{"formula": "O8Si3Te", "sg": "C2", "case": "at the lattice parameters of TeSe3O8", "xc": "DFT-PBEsol", "average distance from each atom to its closest neighbor [Å]": 1.652, "mean distance between the Si site and its first-shell neighbors [Å]": 1.625}
{"formula": "alpha-Na2O4U", "case": "under +4.5% shear between [100] and [010]", "xc": "DFT-r2SCAN", "average distance from each atom to its closest neighbor [Å]": 2.118, "shortest U–X distance (X in the first shell) [Å]": 1.909, "longest U–X distance (X = first-shell neighbor) [Å]": 1.928}
{"formula": "white tin (Sn)", "case": "under +6.75% shear between [110] and [001]", "xc": "DFT-r2SCAN", "average distance from each atom to its closest neighbor [Å]": 3.029, "shortest Sn–X distance (X in the first shell) [Å]": 3.029, "longest Sn–X distance (X = first-shell neighbor) [Å]": 3.217}
{"formula": "Pd7PtZr", "sg": "Imm2", "case": "at the lattice parameters of WPd7Pt", "xc": "DFT-r2SCAN", "average distance from each atom to its closest neighbor [Å]": 2.752, "mean Zr-site bond distance (CN = 12) [Å]": 2.764}